Calculated properties

Q: What does RPBE on rescaled r2SCAN geometries give for an interstitial P atom (P$_{i}$) in Pd (space group Fm-3m) (p(PH$_{3}$) = p(H$_{2}$) = 1 bar, assuming no compound formation) (remark: not checked against measurements; run without spin, though r2SCAN would give the crystal moments; beyond the dilute limit, so only a formal value)?
A: The log₁₀ solubility of P (P/host atomic ratio) at 100 °C is 15.4, the log₁₀ solubility of P (P/host atomic ratio) at 400 °C is 8.7 and the log₁₀ solubility of P (P/host atomic ratio) at 800 °C is 5.8.

Task: estimate the r2SCAN+rVV10 on rescaled r2SCAN geometries result for an interstitial P atom (P$_{i}$) in CoSi$_{2}$ (space group Fm-3m) (P_Co plus the kicked-out Co atom, p_PH$_{3}$ = p_H$_{2}$ = 1 bar, competing compounds not considered) (remark: not checked against measurements).
Answer: log₁₀ solubility of P (P/host atomic ratio) at 100 °C -11.2, log₁₀ solubility of P (P/host atomic ratio) at 400 °C -5.7 and log₁₀ solubility of P (P/host atomic ratio) at 800 °C -3.0

Q: What does r2SCAN+rVV10 on rescaled r2SCAN geometries give for an interstitial P atom (P$_{i}$) in VSi$_{2}$ (space group P6$_{2}$22) (P2 partial pressure of 1 bar, provided no compound precipitates) (remark: not checked against measurements)?
A: The log₁₀ solubility of P (P/host atomic ratio) at 100 °C is -45.4, the log₁₀ solubility of P (P/host atomic ratio) at 400 °C is -27.6 and the log₁₀ solubility of P (P/host atomic ratio) at 800 °C is -19.3.

Task: estimate the RPBE on rescaled r2SCAN geometries result for an interstitial P atom (P$_{i}$) in PtAl$_{2}$ (space group Fm-3m) (P_Pt plus the kicked-out Pt atom, p_PH$_{3}$ = p_H$_{2}$ = 1 bar, competing compounds not considered) (remark: not checked against measurements; the lowest interstitial has a host atom off its site, which may take a high barrier to reach; in the undisturbed crystal it would dissolve less, bind to vacancies much more strongly and perhaps move faster).
Answer: log₁₀ solubility of P (P/host atomic ratio) at 100 °C -2.1